Simulation summary

A surface O atom (bonded to 2 Hf, and to Hf of the adsorbate; 0.6 Å below the adsorbate-free surface's top heavy atom) beside the adsorbed product of the step (O)2HfCl2* + H2O → (O)2HfCl(OH)* + HCl (earlier: HfCl4 binds at O-H and loses Cl as HCl, then the grafted group loses Cl as HCl to another O-H) on hydroxylated monoclinic HfO₂ (1̄11) facet with 2.3 terminal OH and 2.3 μ-OH groups per nm² (areal coverage of 0.76 per square nanometer) was studied in r²SCAN+rVV10 (remark: the product may have lower forms), where its length of the shortest oxygen–hafnium bond equals 2.08 Å, its largest bond length d(O–Hf) equals 2.27 Å and its O(surface)-Hf(adsorbate) bond distance equals 1.91 Å.